Calculated properties

## gaseous MoO2Cl2(py), name: dichlorodioxo(pyridine)molybdenum
binary-encounter-Bethe (BEB) theory on G0W0 levels//ωB97X-D3(BJ) results
remark: not checked against measurements
peak total electron-impact ionization cross section: 27.1 Å²
electron energy at the peak of the ionization cross section: 78 eV

## rhombohedral LaAlO3 [R-3c], interstitial Fe, in the lowest form on its migration path
DFT-PBEsol results
remark: rough, as the host's stress is far from linear; a rival form or path lies close; not checked against measurements
relaxation volume (charge +3, Fermi level at the valence band top): 19.2 Å³
relaxation volume (charge +3, Fermi level at the conduction band bottom): 15.7 Å³